Computed values

Task: estimate the r2SCAN+rVV10 result for the tetragonal MgF2 (110)/orthorhombic Zn2SnO4 (001) [spinel (100)] interface.
Answer: W_sep 0.619 J/m², shortest film–substrate distance 2.03 angstrom and interface dipole barrier 1.72 eV

Q: What does r2SCAN+rVV10 with HSE06 band edges give for a bcc Na (110)/rhombohedral KErS2 (0001) stack, coincidence cell 4 (remark: this method failed a lab check: a barrier's change between two metals on one substrate; 4f levels left out)?
A: The n-type SBH is 1.74 eV and the p-type SBH is 1.46 eV.

Task: estimate the r2SCAN+rVV10 result for the body-centered tetragonal In (001)/ε-Cu15Si4 (110) interface, coincidence cell 4.
Answer: W_sep 2.02 J/m², shortest film–substrate distance 2.54 angstrom and ΔΦ (In relative to Cu15Si4) -0.326 eV

Q: What does r2SCAN+rVV10 with HSE06 band edges give for orthorhombic InI (001) on top of hexagonal MoTe2 (0001)?
A: The valence band discontinuity ΔEv (positive if higher in InI) is 0.294 eV and the conduction band discontinuity ΔEc (positive if higher in InI) is 0.502 eV.

Q: What does r2SCAN+rVV10 give for the fcc Au (110)/tetragonal MgSiAs2 (101) interface?
A: The shortest film–substrate distance is 2.38 angstrom and the interface dipole barrier is 0.778 eV.

Task: estimate the r2SCAN+rVV10 result for the orthorhombic Pd7Se4 (010)/monoclinic SrSiO3 (100) interface, coincidence cell 2.
Answer: shortest film–substrate distance 2.16 angstrom and interface dipole barrier 1.81 eV

Q: What does r2SCAN+rVV10 give for the fcc Al (110)/cubic Li3Sb (110) interface?
A: The shortest film–substrate distance is 2.74 angstrom and the interface dipole barrier is 0.537 eV.

Task: estimate the r2SCAN+rVV10 result for 1L GeS contacted by Tl (10-10).
Answer: unrelaxed W_sep 0.468 J/m², equilibrium interlayer distance deq 2.88 angstrom, contact work function 3.67 eV and change in E_vac after adding the 2D layer 0.304 eV

Q: What does r2SCAN+rVV10 give for the monoclinic In6S7 (100)/cubic Ge (110) interface?
A: The W_sep is 1.35 J/m², the shortest film–substrate distance is 2.24 angstrom and the interface dipole barrier is 0.131 eV.

Q: What does r2SCAN+rVV10 with HSE06 band edges give for P63/mmc Hf(0001) on R-3c Ga2O3(0001) (remark: this method failed a lab check: a barrier's change between two metals on one substrate)?
A: The n-type SBH is 0.210 eV and the p-type SBH is 4.42 eV.

Q: What does r2SCAN+rVV10 give for Fm-3m VN(100) on P31c Ge3N4(10-10)?
A: The shortest film–substrate distance is 1.88 angstrom and the interface dipole barrier is -0.578 eV.

Task: estimate the r2SCAN+rVV10 result for the orthorhombic SiS2 (010)/cubic CsF (100) interface.
Answer: W_sep 0.141 J/m², shortest film–substrate distance 3.52 angstrom and interface dipole barrier 0.0442 eV

Q: What does r2SCAN+rVV10 give for the cubic Mo3Ga (110)/cubic RuAl (110) interface?
A: The W_sep is 5.05 J/m², the shortest film–substrate distance is 2.43 angstrom and the ΔΦ (Mo3Ga relative to RuAl) is -1.07 eV.

Task: estimate the r2SCAN+rVV10 with HSE06 band edges result for tetragonal ScVO4 (110) on top of hexagonal ZnO (11-20).
Answer: valence band discontinuity ΔEv (positive if higher in ScVO4) -1.55 eV and conduction band discontinuity ΔEc (positive if higher in ScVO4) 0.0675 eV

Q: What does r2SCAN+rVV10 give for P21/c Ba2TiO4(001) on Pbca ZnSb(001)?
A: The W_sep is 0.634 J/m², the shortest film–substrate distance is 1.94 angstrom and the interface dipole barrier is -1.78 eV.

Q: What does r2SCAN+rVV10 give for the tetragonal PrOCl (001)/stannite Cu2CdGeTe4 (001) interface?
A: The W_sep is 0.203 J/m², the shortest film–substrate distance is 3.15 angstrom and the interface dipole barrier is -0.155 eV.

Q: What does r2SCAN+rVV10 give for the trigonal HfS2 (0001)/cubic Rb2Se (111) interface?
A: The W_sep is 0.275 J/m², the shortest film–substrate distance is 3.23 angstrom and the interface dipole barrier is 2.11 eV.

Task: estimate the r2SCAN+rVV10 result for Bi2Ca (131) (Cmcm).
Answer: surface energy 0.60 J/m²

Task: estimate the r2SCAN+rVV10 result for the 2D heterostructure antimonene/HgI2.
Answer: interface binding energy 9.58 meV/Å^2, van der Waals gap 3.72 angstrom and interfacial dipole step ΔV -0.103 eV

Q: What does r2SCAN+rVV10 with HSE06 band edges give for cubic GaN (110) on top of orthorhombic SrHfO3 (001)?
A: The valence band discontinuity ΔEv (positive if higher in GaN) is 1.69 eV and the conduction band discontinuity ΔEc (positive if higher in GaN) is -1.05 eV.

Q: What does r²SCAN give for the (210) surface of MnCo (Pm-3m)?
A: The surface energy is 2.39 J/m².

Q: What does r2SCAN+rVV10 give for Pnma NiSi(001) on Fm-3m CaSe(100)?
A: The shortest film–substrate distance is 2.40 angstrom and the interface dipole barrier is 1.45 eV.

Task: estimate the r2SCAN+rVV10 result for the fcc Ac (100)/cubic BaO (100) interface (remark: this method failed a lab check: work of separation).
Answer: W_sep 1.08 J/m²

Q: What does r2SCAN+rVV10 with HSE06 band edges give for an α-Pt2Si (101)/cubic Ge (111) stack (remark: this method failed a lab check: a barrier's change between two metals on one substrate)?
A: The n-type SBH is 0.870 eV and the p-type SBH is -0.199 eV.